First-principles data

With PBE0-D3(BJ)//ωB97X-D3(BJ), we obtain for the gas-phase addition Ta((CH3)3CN)(N(CH3)2)3 + SiH4 → TaH(SiH3NC(CH3)3)(N(CH3)2)3 (remark: not checked against measurements) an activation enthalpy at 298 K relative to the separated reactants on the singlet surface of 33.6 kJ/mol.